Formula; Space group; Case; Theory; Surface energy [J/m2]
Rh3TiHf2; P4/mmm, tetragonal; (110) surface, 8.7 Å film; PBEsol; 1.86
ReLi5N4; Pmmn, orthorhombic; (010) surface, 10.0 Å film; PBEsol; 0.98
Ag2MgGeSe4; I-4, tetragonal; (100) surface, 14.8 Å film; r²SCAN; 0.50
GaZnPdRh; F-43m, cubic; (110) surface, 12.7 Å film; r²SCAN; 1.34